First-principles data

compound  space group  system  method  result
Fe5Ni  C2/m, No. 12  -  MEAM (force field)  atomic volume 12 Å³/atom
GeO4Ti  Cmmm, No. 65  biaxially strained by +2% in the (100) plane  DFT (r2SCAN)  atomic volume 10 Å³/atom
S6Sn2Ta  P-3m1, No. 164  3 GPa  DFT-LDA  theoretical bandgap energy 0.0 eV
InN6Sc2Y3  Cm, No. 8  -  DFT-LDA  conduction-band effective mass 0.30 m_e